When a neutral Cd-on-Mg antisite (site 3 of 3) in Mg3Cd2HgTe6 (P3m1) (48-atom cell, from the pure elements) is calculated with HSE06 (remark: doubtful: it includes the strain energy of another functional's geometry), the formation energy E_f is 0.89 eV. When a neutral Ga_Zn center (site 1 of 2) in Zn₃GaO₄ (I4̄2m, no. 121) (32-atom supercell, elemental reference states) is calculated with HSE06 (remark: doubtful: it includes the strain energy of another functional's geometry), the formation energy E_f is 1.00 eV. We ran OFR2 on a neutral Ge vacancy (8-fold site) in SrMg4Ge3 (P4/mmm) (32-atom cell, from the pure elements) (remark: doubtful: it includes the strain energy of another functional's geometry) and found that its formation energy E_f is 2.28 eV. We ran r2SCAN on a neutral Se vacancy (site 2 of 5) in Pb5SnSSe5 (P1) (36-atom cell, from the pure elements) and found that its formation energy E_f is 2.57 eV. When a neutral V_Ru center in MgRuAs (Pnma, no. 62) (24-atom supercell, elemental reference states) is calculated with PBEsol, the formation energy E_f is 0.80 eV. When a neutral V_Ba center in BaGa₂Ge₂ (Cmcm, no. 63) (30-atom supercell, elemental reference states) is calculated with r²SCAN+SOC (remark: doubtful: it includes the strain energy of another functional's geometry), the formation energy E_f is 3.05 eV. We ran BEEF-vdW on a neutral Ti vacancy (next to 12 Ti) in Ti7Al (Fm-3m) (32-atom cell, Al-rich) and found that its formation energy E_f is 1.65 eV. We ran PET-OMat-S (machine-learned potential) on a neutral V_Sb center (site 2 of 4) in InGa₅Sb₆ (R3, no. 146) (24-atom supercell, elemental reference states) and found that its formation energy E_f is 2.55 eV.